N4 O1 S1 Ti4 (Cm); GGA-PBE; average electron effective mass 1.01 mₑ